{"compound": "hexagonal lanthana", "system": "complex of a vacant La site and B incorporated on the La sublattice, in the lowest-lying minimum on its diffusion path", "method": "r²SCAN", "remark": "a rival form or path lies close; not checked against measurements", "lowest eigenvalue of the elastic dipole tensor in charge state -3, with the Fermi level at the VBM (positive for lattice expansion) [eV]": -0.7, "intermediate principal value of the elastic dipole tensor (positive = expansive) for charge state -3, Fermi level at the VBM [eV]": 11.7, "elastic dipole tensor, max. principal value (q = -3, EF at VBM, > 0 for expansion) [eV]": 17.1}
{"compound": "2H-molybdenum disulphide", "space_group": "P6_3/mmc, no. 194", "system": "In incorporated on the Mo sublattice", "method": "HSE", "remark": "a lower state may be missing; not checked against measurements", "(−/0) level relative to the valence band maximum [eV]": 0.42, "(−/0) level's depth below the conduction band minimum [eV]": 1.03, "(2−/−) level relative to the valence band maximum [eV]": 1.02, "(2−/−) level's depth below the conduction band minimum [eV]": 0.43}